- m-HfO2 (-101) slab in vacuum (P21/c, 8 cation layers), HCl coverage of 3 per 35 Å² on each side: r2SCAN+rVV10 (remark: not checked against measurements) percentage change from bulk in the separation of cation layers 1 and 2 (labelled from the surface inwards, mean of upper and lower faces) -0.5 %, percentage change from bulk in the separation of cation layers 2 and 3 (labelled from the surface inwards, mean of upper and lower faces) 0.5 %, percentage change from bulk in the separation of cation layers 3 and 4 (labelled from the surface inwards, mean of upper and lower faces) 0.0 %
- α-cristobalite SiO2(101) with a single-silanol density of 4.9 nm⁻², band of the O-H stretch of hydrogen-bonded OH bonded to Al and Si (one mode per cell) at the reacting site after the step O-SiMe3* + AlCl3 → O-AlCl2* + SiMe3Cl (earlier: SiMe3(NMe2) binds at O-H and loses NMe2 as HNMe2), in-plane cell area of 1.6 nm²: DFT (PBEsol) (remark: such values missed their lab check in r2SCAN+rVV10; the product may have lower forms) harmonic vibrational frequency 2772 1/cm